| formula | system | theory | remark | penetration of the Fermi level into the rigid conduction band of the undoped host filled with as many electrons [eV] | g(E<sub>F</sub>) of the undoped host in the rigid-band model at equal electron concentration [per eV per cm³] |
|---|---|---|---|---|---|
| H-substituted In<sub>2</sub>O<sub>3</sub> (Ia-3, 1.04% of O atoms replaced, dopant density 4.8×10²⁰ cm⁻³) | without spin-orbit coupling, periodic arrangement of neutral dopant atoms, undoped bulk r2SCAN cell dimensions | TASK on r²SCAN geometries | not checked against measurements | 0.758 | 1.1e+21 |